hydrogenated a-SiC containing 42 atom % H (Si40C44H60 supercell), reaction Si-H + H2O → Si-OH + H2 of one molecule with one Si-H bond, for a single 1.49 Å bond chosen for its low-energy transition state, bond lengths at the attacked atom Si–H 1.49 Å and Si–C 1.86, 1.90 and 1.92 Å, departing H bound to 1 Si by r²SCAN+rVV10 (remark: the glass is a bond-switching model) -> calculated band gap at Γ of the host cell before the molecule is added 2.92 eV, calculated zone-centre energy gap of the cell before the neighbouring molecule reacts 2.93 eV, calculated E_LUMO − E_HOMO at Γ for the TS cell 2.98 eV, calculated Γ-point band gap of the product supercell 2.95 eV
organosilicate glass (SiCOH) in porous form (methyl:Si = 2:3, cell formula Si27C18O45H54), reaction Si-CH3 + H2 → Si-H + CH4 of one molecule with one Si-CH3 bond, one bond chosen as representative, 1.84 Å long, coordination 3 O + 1 C at the attacked Si and 3 H + 1 Si at the leaving C, angles to the bond at that C 111°, 111°, 111° by PBE0-D3(BJ) on r²SCAN+rVV10 geometries (remark: the glass is a bond-switching model) -> calculated band gap at Γ of the host cell before the molecule is added 7.82 eV, calculated zone-centre energy gap of the cell before the neighbouring molecule reacts 7.85 eV, calculated E_LUMO − E_HOMO at Γ for the TS cell 6.17 eV, calculated Γ-point band gap of the product supercell 7.87 eV
amorphous Y2Si2O7, reaction Si-O + H2O → Si-OH + H-O of one molecule with one Si-O bond, at one 1.62 Å bond picked as typical, with the attacked Si bonded to 4 O, and the leaving O to 1 Si and 2 Y at angles of 96° and 122° to the bond by PBE0-D3(BJ) on r²SCAN+rVV10 geometries (remark: a learned potential made the glass; the molecule splits at another bond first; the attacked bond doesn't fully break) -> calculated Γ-point band gap of the product supercell 6.86 eV
a-Si:H supercell of composition H12Si108 (hydrogen atomic fraction 10%), reaction Si-Si + H2O → Si-OH + H-Si of one molecule with one Si-Si bond, representative site, bond length 2.35 Å, first shell of attacked Si: 4 Si, first shell of leaving Si: 4 Si at 98°, 100°, 102° to the bond by PBE0-D3(BJ) on r²SCAN+rVV10 geometries (remark: a learned potential made the glass; the highest of 3 saddles) -> calculated E_LUMO − E_HOMO at Γ for the TS cell 1.94 eV
Si52N56H16 model of Si-rich a-SiN:H with 13% hydrogen content, reaction Si-N + HF → Si-F + H-N of one molecule with one Si-N bond, cleavage of one typical 1.71 Å bond between the attacked Si (bonded to 1 H, 3 N) and N (bonded to 3 Si, at 115° and 118° to the cleaved bond) by PBE0-D3(BJ) on r²SCAN+rVV10 geometries (remark: the glass is a bond-switching model; the attacked bond doesn't fully break) -> calculated E_LUMO − E_HOMO at Γ for the TS cell 4.07 eV, calculated Γ-point band gap of the product supercell 4.07 eV
hydrogenated amorphous silicon carbonitride (a-SiCN:H, 39 at.% H, Si36N22C28H54 cell), reaction Si-H + HBr → Si-Br + H2 of one molecule with one Si-H bond, H bound to 1 Si is displaced from Si with 1 H and 3 N ligands, at a single representative 1.47 Å bond by PBE0-D3(BJ) on r²SCAN+rVV10 geometries (remark: the glass is a bond-switching model) -> calculated band gap at Γ of the host cell before the molecule is added 5.49 eV, calculated zone-centre energy gap of the cell before the neighbouring molecule reacts 5.54 eV, calculated E_LUMO − E_HOMO at Γ for the TS cell 4.75 eV, calculated Γ-point band gap of the product supercell 5.52 eV
amorphous La2Si2O7, reaction Si-O + H2O → Si-OH + H-O of one molecule with one Si-O bond, at one 1.64 Å bond picked as typical, with the attacked Si bonded to 4 O, and the leaving O to 1 Si and 2 La at angles of 95° and 118° to the bond by PBE0-D3(BJ) on r²SCAN+rVV10 geometries (remark: a learned potential made the glass) -> calculated band gap at Γ of the host cell before the molecule is added 6.96 eV, calculated zone-centre energy gap of the cell before the neighbouring molecule reacts 6.95 eV, calculated Γ-point band gap of the product supercell 6.98 eV
Y2O3 (amorphous), reaction Y-O + H2O → Y-OH + H-O of one molecule with one Y-O bond, at one 2.27 Å bond picked for a low product and as typical, with the attacked Y bonded to 7 O, and the leaving O to 4 Y at angles of 93°, 123° and 133° to the bond by PBE0-D3(BJ) on r²SCAN+rVV10 geometries (remark: a learned potential made the glass; the attacked bond doesn't fully break) -> calculated E_LUMO − E_HOMO at Γ for the TS cell 5.91 eV, calculated Γ-point band gap of the product supercell 6.00 eV
Si3N4 (amorphous), reaction Si-N + H2 → Si-H + H-N of one molecule with one Si-N bond, at a typical 1.74 Å bond making Si–N–Si angles of 93° and 145°, target Si bonded to 4 N, leaving N to 3 Si by PBE0-D3(BJ) on r²SCAN+rVV10 geometries (remark: a learned potential made the glass; the attacked bond doesn't fully break) -> calculated E_LUMO − E_HOMO at Γ for the TS cell 5.17 eV, calculated Γ-point band gap of the product supercell 5.25 eV
amorphous Al2O3, reaction Al-O + HBr → Al-Br + H-O of one molecule with one Al-O bond, at one 1.77 Å bond picked for a low transition state, with the attacked Al bonded to 4 O, and the leaving O to 3 Al at angles of 91° and 138° to the bond by PBE0-D3(BJ) on r²SCAN+rVV10 geometries (remark: a learned potential made the glass; the molecule falls apart with no barrier; the attacked bond doesn't fully break) -> calculated Γ-point band gap of the product supercell 6.04 eV
amorphous carbon-doped silicon oxide (SiCOH) with a methyl/Si molar ratio of unity (represented by Si22C22O33H66), reaction Si-O + H2O → Si-OH + H-O of one molecule with one Si-O bond, single site chosen for a low-energy TS and product: bond length 1.65 Å, Si under attack bound to 3 O and 1 C, departing O bound to 2 Si with a bond angle of 128° by PBE0-D3(BJ) on r²SCAN+rVV10 geometries (remark: the glass is a bond-switching model) -> calculated band gap at Γ of the host cell before the molecule is added 7.60 eV, calculated zone-centre energy gap of the cell before the neighbouring molecule reacts 7.67 eV, calculated E_LUMO − E_HOMO at Γ for the TS cell 7.55 eV, calculated Γ-point band gap of the product supercell 7.63 eV
hydrogenated amorphous silicon carbonitride (a-SiCN:H, 21 at.% H, Si46N32C26H28 cell), reaction Si-H + HF → Si-F + H2 of one molecule with one Si-H bond, attack at Si bearing 1 H, 1 N and 2 C, leaving H attached to 1 Si, at one 1.49 Å bond selected for a low-energy TS by PBE0-D3(BJ) on r²SCAN+rVV10 geometries (remark: the glass is a bond-switching model; this glass's gap and easiest reactions may be those of defects) -> calculated band gap at Γ of the host cell before the molecule is added 4.64 eV, calculated zone-centre energy gap of the cell before the neighbouring molecule reacts 4.88 eV, calculated Γ-point band gap of the product supercell 4.92 eV
InGaZnO4 (amorphous), reaction In-O + H2O → In-OH + H-O of one molecule with one In-O bond, for one 2.13 Å bond chosen for a low-energy transition state, attacked In bonded to 5 O, leaving O bonded to 1 Ga and 2 In at 94° and 120° to that bond by PBE0-D3(BJ) on r²SCAN+rVV10 geometries (remark: a learned potential made the glass) -> calculated band gap at Γ of the host cell before the molecule is added 3.34 eV, calculated zone-centre energy gap of the cell before the neighbouring molecule reacts 3.37 eV
AlN (amorphous), reaction Al-N + H2 → Al-H + H-N of one molecule with one Al-N bond, one typical reaction site, bond length 1.97 Å, first shell of the attacked Al: 4 N, of the leaving N: 4 Al at 89°, 107° and 112° to the bond by PBE0-D3(BJ) on r²SCAN+rVV10 geometries (remark: a learned potential made the glass) -> calculated band gap at Γ of the host cell before the molecule is added 4.14 eV, calculated zone-centre energy gap of the cell before the neighbouring molecule reacts 4.21 eV, calculated Γ-point band gap of the product supercell 4.24 eV
Si40O40N18C10H14 model of amorphous SiOCN with 11 at.% hydrogen, reaction Si-N + HCl → Si-Cl + H-N of one molecule with one Si-N bond, one selected typical bond of 1.74 Å, first shell of 3 O + 1 N around the attacked Si and 1 H + 2 Si around the departing N, where the angles to the bond are 107° and 139° by PBE0-D3(BJ) on r²SCAN+rVV10 geometries (remark: the glass is a bond-switching model) -> calculated band gap at Γ of the host cell before the molecule is added 6.67 eV, calculated zone-centre energy gap of the cell before the neighbouring molecule reacts 6.67 eV
amorphous carbon-doped silicon oxide (SiCOH) with a methyl/Si molar ratio of one third (represented by Si30C10O55H30), reaction Si-CH3 + H2 → Si-H + CH4 of one molecule with one Si-CH3 bond, one bond chosen as representative, 1.83 Å long, coordination 3 O + 1 C at the attacked Si and 3 H + 1 Si at the leaving C, angles to the bond at that C 109°, 111°, 113° by PBE0-D3(BJ) on r²SCAN+rVV10 geometries (remark: the glass is a bond-switching model) -> calculated band gap at Γ of the host cell before the molecule is added 8.08 eV, calculated zone-centre energy gap of the cell before the neighbouring molecule reacts 8.14 eV, calculated E_LUMO − E_HOMO at Γ for the TS cell 6.53 eV, calculated Γ-point band gap of the product supercell 8.08 eV
organosilicate glass (SiCOH) with 25% of the bridging O atoms replaced by CH2 (Si32C16O48H32 supercell), reaction Si-O + NH3 → Si-NH2 + H-O of one molecule with one Si-O bond, one representative site, d(Si–O) = 1.64 Å, ∠Si–O–Si = 131°, attacked Si bound to 2 O + 2 C, leaving O to 2 Si by PBE0-D3(BJ) on r²SCAN+rVV10 geometries (remark: the glass is a bond-switching model) -> calculated band gap at Γ of the host cell before the molecule is added 7.01 eV, calculated zone-centre energy gap of the cell before the neighbouring molecule reacts 7.04 eV, calculated E_LUMO − E_HOMO at Γ for the TS cell 6.51 eV, calculated Γ-point band gap of the product supercell 6.39 eV
borophosphosilicate glass with a 3:2:14 molar ratio of boron to phosphorus to silicon (model composition Si28B6P4O75), reaction P-O + HF → P-F + H-O of one molecule with one P-O bond, at one 1.56 Å bond of the attacked PO4 unit, selected for low transition-state energy, the leaving O bridging 1 P and 1 Si at an angle of 147° by PBE0-D3(BJ) on r²SCAN+rVV10 geometries (remark: the glass is a bond-switching model) -> calculated band gap at Γ of the host cell before the molecule is added 7.63 eV, calculated zone-centre energy gap of the cell before the neighbouring molecule reacts 7.64 eV, calculated Γ-point band gap of the product supercell 7.64 eV
amorphous Zr2Al2O7, reaction Al-O + HF → Al-F + H-O of one molecule with one Al-O bond, at one 1.85 Å bond picked as typical, with the attacked Al bonded to 6 O, and the leaving O to 2 Al and 1 Zr at angles of 111° and 114° to the bond by PBE0-D3(BJ) on r²SCAN+rVV10 geometries (remark: a learned potential made the glass) -> calculated band gap at Γ of the host cell before the molecule is added 6.20 eV
amorphous SiO2 with one OH group to six Si (modelled as Si36O75H6), reaction Si-OH + H2 → Si-H + H2O of one molecule with one Si-OH bond, at one 1.62 Å bond picked as typical, with the attacked Si bonded to 4 O, and the leaving O to 1 H and 1 Si at an angle of 116° to the bond by PBE0-D3(BJ) on r²SCAN+rVV10 geometries (remark: the glass is a bond-switching model) -> calculated band gap at Γ of the host cell before the molecule is added 8.18 eV, calculated zone-centre energy gap of the cell before the neighbouring molecule reacts 8.16 eV, calculated E_LUMO − E_HOMO at Γ for the TS cell 7.61 eV, calculated Γ-point band gap of the product supercell 8.35 eV
densified a-SiO2, reaction Si-O + HF → Si-F + H-O of one molecule with one Si-O bond, one representative site, d(Si–O) = 1.63 Å, ∠Si–O–Si = 148°, attacked Si bound to 4 O, leaving O to 2 Si by PBE0-D3(BJ) on r²SCAN+rVV10 geometries (remark: the glass is a bond-switching model) -> calculated band gap at Γ of the host cell before the molecule is added 8.25 eV, calculated zone-centre energy gap of the cell before the neighbouring molecule reacts 8.22 eV, calculated E_LUMO − E_HOMO at Γ for the TS cell 8.17 eV, calculated Γ-point band gap of the product supercell 8.14 eV
amorphous Hf2Si2O5N2, reaction Si-O + HF → Si-F + H-O of one molecule with one Si-O bond, at one 1.68 Å bond picked as typical, with the attacked Si bonded to 2 O and 2 N, and the leaving O to 1 Si and 2 Hf at angles of 92° and 127° to the bond by PBE0-D3(BJ) on r²SCAN+rVV10 geometries (remark: a learned potential made the glass) -> calculated band gap at Γ of the host cell before the molecule is added 4.85 eV, calculated zone-centre energy gap of the cell before the neighbouring molecule reacts 4.90 eV
Si4O5N2 (amorphous), reaction Si-O + NH3 → Si-NH2 + H-O of one molecule with one Si-O bond, single site chosen for a low-energy TS and product: bond length 1.67 Å, Si under attack bound to 3 O and 1 N, departing O bound to 2 Si with a bond angle of 91° by PBE0-D3(BJ) on r²SCAN+rVV10 geometries (remark: a learned potential made the glass; the highest of 2 saddles) -> calculated E_LUMO − E_HOMO at Γ for the TS cell 6.15 eV
Al2SiO5 (amorphous), reaction Al-O + H2O → Al-OH + H-O of one molecule with one Al-O bond, at a typical 1.81 Å bond making Al–O–Al angles of 110° and 115°, target Al bonded to 4 O, leaving O to 3 Al by PBE0-D3(BJ) on r²SCAN+rVV10 geometries (remark: a learned potential made the glass; the attacked bond doesn't fully break) -> calculated E_LUMO − E_HOMO at Γ for the TS cell 6.45 eV, calculated Γ-point band gap of the product supercell 6.66 eV